PBEsol run on Sc3Si5 (space group P1, no. 1) finished: density of states within about 0.4 eV of the Fermi level = 0.308 states/eV per atom
PBEsol run on NiPdMg2 (space group P4/mmm, no. 123), Sn_Mg defect, 1 out of 16 finished: density of states within about 0.4 eV of the Fermi level = 0.385 states/eV per atom